Computed values

1. alpha′-Ag3In (Pm-3m), +1% uniaxial strain along [111]: AM05 density of states within about 0.2 eV of the Fermi energy 0.295 states/eV per atom, Fermi velocity averaged over the Fermi surface 12.20 10⁵ m/s
2. Rb3AgTe (P63/m), on the lattice of Cs3AgTe: HSE06 (remark: doubtful) density of states within about 0.2 eV of the Fermi energy 0.395 states/eV per atom
3. AgIrZn2 (I-4m2): LDA density of states within about 0.2 eV of the Fermi energy 0.455 states/eV per atom, Fermi velocity averaged over the Fermi surface 5.809 10⁵ m/s
4. HfIn2Zn (I-4m2): HSE06 density of states within about 0.2 eV of the Fermi energy 0.527 states/eV per atom, Fermi velocity averaged over the Fermi surface 6.409 10⁵ m/s, VRH shear modulus G 48.07 GPa, VRH-averaged elastic modulus E 121.7 GPa, single-crystal elastic constant C11 136.6 GPa, single-crystal elastic constant C12 85.12 GPa
5. TiPtCu2 (Cmcm): AM05 density of states within about 0.2 eV of the Fermi energy 0.893 states/eV per atom
6. Nb2CuCS2 (P3m1), -1.5% biaxial strain in the (11-20) plane, other dimensions held: r²SCAN density of states within about 0.2 eV of the Fermi energy 0.240 states/eV per atom, strain energy per atom 8.690 meV per atom, mean in-plane stress σ∥ (positive = tensile) -6.560 GPa
7. TaVGe (P-62m): PBEsol density of states within about 0.2 eV of the Fermi energy 0.786 states/eV per atom, spin polarisation near the Fermi level -28.77 %, VRH shear modulus G 90.81 GPa, VRH-averaged elastic modulus E 236.7 GPa, largest local spin magnetic moment μ_spin 0.852 μB, energy relative to the P4/nmm phase 35.11 meV per atom
8. Pb2CaSbBr2Cl (P4/mmm): MS1 density of states within about 0.2 eV of the Fermi energy 0.133 states/eV per atom
9. BaSm2O3 (P-3m1): PBEsol density of states within about 0.2 eV of the Fermi energy 2.727 states/eV per atom, spin polarisation near the Fermi level 94.71 %, VRH shear modulus G 61.48 GPa, VRH-averaged elastic modulus E 154.2 GPa, single-crystal elastic constant C11 183.3 GPa, single-crystal elastic constant C12 57.86 GPa
10. SnSiGe2 (P3m1), +1% biaxial strain in the (0001) plane: HSE06 density of states within about 0.2 eV of the Fermi energy 0.016 states/eV per atom
11. ZrHfN2 (P-6m2): r²SCAN density of states within about 0.2 eV of the Fermi energy 0.250 states/eV per atom
12. BaPdAlIn (R3m): r2SCAN+SOC density of states within about 0.2 eV of the Fermi energy 0.721 states/eV per atom, Fermi velocity averaged over the Fermi surface 4.000 10⁵ m/s